Calculated properties

GaAl2P2Sb [Imm2], substitutional selenium on the antimony site, on 1 of 5 sublattice sites
functional: r2SCAN meta-GGA
substitution energy: -0.4 eV

CsKMgPb intermetallic [Ama2], substitutional barium on the potassium site, on 1 of 8 sublattice sites
functional: MACE-MPA-0+D3(BJ) (machine-learned potential)
substitution energy: -0.4 eV

WC-type zirconium monotelluride, substitutional phosphorus on the tellurium site, on 1 of 18 sublattice sites
functional: rMS-RPBEl
remark: doubtful: it includes the strain energy of another functional's geometry
substitution energy: -0.4 eV

yttrium germanide Y5Ge3 [P63/mcm], substitutional chromium on the germanium site, on 1 of 12 sublattice sites
functional: vdW-DF
remark: doubtful: it includes the strain energy of another functional's geometry
substitution energy: 3.4 eV

Ti2Pd5 [P-1], Mn substituting for Ti, 1 in 8
functional: r2SCAN meta-GGA
substitution energy: 0.7 eV

hafnium zirconium tin selenide HfZr2SnSe8 [P-3m1], substitutional indium on the hafnium site, on 1 of 4 sublattice sites
functional: optB88-vdW
remark: doubtful: it includes the strain energy of another functional's geometry
substitution energy: 3.7 eV

Fe2Al3Si [Fd-3m], Ni substituting for Si, 1 in 4
functional: DFT-LDA
remark: doubtful: it includes the strain energy of another functional's geometry
substitution energy: 1.2 eV

Cu3Au-type NbIr3, substitutional antimony on the iridium site, on 1 of 24 sublattice sites
functional: DFT-LDA
remark: doubtful: it includes the strain energy of another functional's geometry
substitution energy: 1.8 eV